We ran TASK on r2SCAN+rVV10 geometries on 2H-WSe₂:F (P63/mmc, [F] = 6.7×10²⁰ cm⁻³, 2.08% of Se sites) (bulk layered crystal, periodic array of neutral dopants, at the undoped r2SCAN+rVV10 lattice, site symmetry m, no spin-orbit coupling) (remark: not checked against measurements; another form is close in energy, and other methods may prefer it) and found that its percentage contribution of fluorine to the conduction band minimum (CBM) is 0.7 % and its conduction-band-edge spin splitting ΔEc (minority − majority) is -0.002 eV.